{"compound": "the aqueous equilibrium [GaCl(H2O)5]²⁺ ⇌ [GaCl(OH)(H2O)4]⁺ + H⁺", "method": "ωB97M-V/SMD//B3LYP-D4 with 12 explicit outer waters", "remark": "this method missed its lab check; the method's mean absolute error on like measurements is 1.6 log units", "pK_a at 25 °C": 2.3, "ΔG° of reaction at 25 °C [kJ mol⁻¹]": 13.1}
{"compound": "reaction [Ni(C4H4O6)(H2O)5] ⇌ [Ni(C4H3O6)(H2O)3]⁻ + 2 H2O + H⁺ in aqueous solution", "system": "ligand, in any protonation state: L-tartrate", "method": "ωB97M-V/SMD//B3LYP-D4 with no outer waters and a literature proton hydration energy", "remark": "this method missed its lab check; the method's mean absolute error on like measurements is 4.1 log units", "pK_a at 25 °C": 8.8, "ΔG° of reaction at 25 °C [kJ mol⁻¹]": 50.4}
{"compound": "[Al(H3SiO4)(H2O)5]²⁺(aq) ⇌ [Al(H3SiO4)(OH)(H2O)4]⁺(aq) + H⁺(aq)", "system": "ligand, in any protonation state: silicate", "method": "ωB97M-V/SMD//B3LYP-D4 with 12 explicit outer waters", "remark": "this method missed its lab check; the method's mean absolute error on like measurements is 1.6 log units", "pK_a at 25 °C": 5.1, "ΔG° of reaction at 25 °C [kJ mol⁻¹]": 29.0}
{"compound": "proton dissociation step [V(H2O)6]^3+ <=> [V(OH)(H2O)5]^2+ + H^+ in water", "method": "PBE0-D3(BJ)/SMD//B3LYP-D4 with no outer waters and a literature proton hydration energy", "remark": "the same calculation in ωB97M-V/SMD missed its lab check; the method's mean absolute error on like measurements is 4.1 log units", "pK_a at 25 °C": -5.4}
{"compound": "protolytic equilibrium [As(OH)3] ⇌ [AsO(OH)2]⁻ + H⁺ in aqueous medium", "method": "ωB97M-V/C-PCM//B3LYP-D4 with no outer waters and a literature proton hydration energy", "remark": "the same calculation in ωB97M-V/SMD missed its lab check", "pK_a at 25 °C": 13.9}
{"compound": "acid dissociation equilibrium C7H6N2 ⇌ H⁺ + C7H5N2⁻ in aqueous solution", "system": "ligand, in any protonation state: benzimidazole", "method": "ωB97M-V/C-PCM//B3LYP-D4 with no outer waters and a literature proton hydration energy", "remark": "the same calculation in ωB97M-V/SMD missed its lab check", "pK_a at 25 °C": 16.0}
{"compound": "proton dissociation step [Ru(NH3)(H2O)5]^3+ <=> [Ru(NH3)(OH)(H2O)4]^2+ + H^+ in water", "method": "LC-ωPBE-D3(BJ)/SMD//B3LYP-D4 with no outer waters and a literature proton hydration energy", "remark": "the same calculation in ωB97M-V/SMD missed its lab check; the method's mean absolute error on like measurements is 4.1 log units", "pK_a at 25 °C": -3.3}
{"compound": "the aqueous equilibrium [Ce(H2O)9]⁴⁺ ⇌ [Ce(OH)(H2O)7]³⁺ + H2O + H⁺", "method": "PBE0-D3(BJ)/SMD//B3LYP-D4 with 12 explicit outer waters", "remark": "the same calculation in ωB97M-V/SMD missed its lab check; the method's mean absolute error on like measurements is 2.2 log units", "pK_a at 25 °C": -3.6}